Simulation summary

Crystal  Case  Theory  Remark  Si 2p binding energy shift with respect to the average in the interior of defect-free silicon [eV]
SiO2 on Si(001) under 1.5% biaxial tension  Si atom (bonded to 3 Si at 2.31 to 2.40 Å; 0.0 Å from the defect's centre; 0.7 Å into the Si from the interface) at a Si dangling bond (backed by three Si, a centre of the Pb family) (charge -1; 0.7 Å into the Si from the interface) in a stack  r2SCAN ΔSCF on HSE06 geometries  atoms' shifts narrowly missed their lab check; one small model of the interface; the frozen core made Si's shifts 12% too large in test molecules  -1.56